Simulation summary

Calculations on Ba4CaS5 (R-3m) with HSE06 hybrid DFT yield a V/N of 30.8 Å³ per atom.
With DFT (PBEsol), we obtain for molybdenum diphosphide (MoP2) (Cmc21, no. 36) (biaxially strained by -2% in the (100) plane) (remark: without LO-TO splitting) a highest Γ-point phonon frequency of 560 1/cm.
With DFT (PBEsol), we obtain for TaPdS2 (R-3m, no. 166) (constrained to the VPdS2 lattice) an average DOS within approximately ±0.2 eV of the Fermi level of 0.264 states/eV per atom, an average Fermi velocity of 5.957 10⁵ m/s, a polarization-averaged intraband plasma energy of 4.199 eV, a ħω_p,ab of 4.788 eV, an intraband plasma frequency ωp (E ∥ c) of 2.657 eV and a directionally averaged resistivity–mean free path product of 18.81 10⁻¹⁶ Ω m².
With DFT (PBEsol), we obtain for FeRh2Pb (I4/mmm, no. 139) a V/N of 15.3 Å³ per atom.
With MACE-MPA-0 (machine-learned potential), we obtain for Ag2ZnIn (I-4m2, no. 119) an E_form of -0.01 eV per atom.
Calculations on YCuSn (P63mc) with HISS+SOC yield a calculated E_gap of 0.00 eV.
With HSE06 hybrid DFT, we obtain for YZrAu2Ge2 (P3m1, no. 156) an average DOS within approximately ±0.2 eV of the Fermi level of 0.440 states/eV per atom.
Calculations on CoAu3 (P4/mmm, no. 123) with HSE12s (remark: not the ground state) yield a magnetic moment per atom of 0.64 Bohr magnetons per atom.
With vdW-DF3-opt2, we obtain for ordered Sn0.5Si0.5O2 (Cmmm, no. 65) (P = 15 GPa) a calculated E_gap of 2.88 eV.
Calculations on Cd3SnSeTe3 (P4/mmm, no. 123) with r2SCAN meta-GGA yield an average DOS within approximately ±0.2 eV of the Fermi level of 0.198 states/eV per atom.
Calculations on Al2BAs3 (P3m1, no. 156) (P = 4.5 GPa) with PET-OMat-S (machine-learned potential) yield a V/N of 19.4 Å³ per atom.
With DFT (PBEsol), we obtain for In2C3N6 (C2/m, no. 12) a V/N of 11.5 Å³ per atom.
Calculations on WRu3In2 (P4/mmm, no. 123) with PET-OMat-S (machine-learned potential) yield a V/N of 16.3 Å³ per atom.
With WC, we obtain for La2Cr2O3Se2 (I4/mmm, no. 139) (remark: not the ground state; doubtful: it includes the strain energy of another functional's geometry) an E_form of -2.17 eV per atom.
Calculations on Pb2CdO2Cl2 (C2/m, no. 12) with rVV10 yield a V/N of 22.1 Å³ per atom.
Calculations on CsGaSe2 (C2/c, no. 15) (P = 1.5 GPa) with r2SCAN meta-GGA yield a static εr of 7.4.
Calculations on ordered Sc0.25Al0.75N (P3m1, no. 156) with DFT (PBEsol) yield a V/N of 11.3 Å³ per atom.
With MS1, we obtain for NiAl2 (Fm-3m, no. 225) (remark: doubtful) an average DOS within approximately ±0.4 eV of the Fermi level of 0.372 states/eV per atom.
With r2SCAN meta-GGA, we obtain for ordered In0.5Ga0.5N (R-3m, no. 166) (remark: doubtful: the pseudopotential, basis or grid may have caused an error) a lowest zone-center optical phonon frequency (negative if imaginary) of 136.2 1/cm.
With r2SCAN meta-GGA, we obtain for Ru3Al2Sn (P-3m1, no. 164) a volumetric mass density of 9.192 g/cm³, a mean distance to the closest neighbouring atom of 2.588 Å, a unit-cell parameter a of 4.321 Å, a c lattice constant of 5.317 Å and a d_avg (Ru site to first-shell neighbours) of 2.790 Å.
With WC, we obtain for Cs2MgGeCl6 (Fm-3m, no. 225) an E_form of -1.85 eV per atom.
With PET-OMat-S (machine-learned potential), we obtain for V2IrC (R3m, no. 160) (remark: without LO-TO splitting) a highest Γ-point phonon frequency of 725 1/cm.
With r2SCAN meta-GGA, we obtain for MgBeZn4Se2Te4 (Cm) (remark: doubtful) a hole eff. mass (directional harmonic avg.) of 0.321 m0.
In experiments on ScAl3 (Pm-3m), the shear modulus is 68 GPa (L1_2, 298 K) and the Young's modulus is 166 GPa (L1_2, 298 K). Calculations on L12 scandium trialuminide with PET-OMAD-S (machine-learned potential) yield a Hill shear modulus of 62.11 GPa, an E_Hill of 149.1 GPa, a C11 of 158.6 GPa, a C12 of 44.97 GPa, a C44 of 65.94 GPa and a Γ-point frequency of the computational cell's topmost phonon branch of 343.4 1/cm.